{"formula": "PbSi2CGe2", "sg": "Cm", "xc": "r²SCAN", "E_f [eV atom⁻¹]": 0.3}